a C dangling bond (backed by three Si) with P in place of the C near the interface of SiO2 on the polar faces of 4H-SiC, 0.9 Å into the 4H-SiC from interface 2, the C face, (000-1), of 4H-SiC against SiO2 by HISS (remark: one site in one model; not checked against measurements) -> passivation reaction energy (negative if exothermic) exchanging atoms with black P and graphite (Fermi level at mid-gap of 4H-SiC) -1.09 eV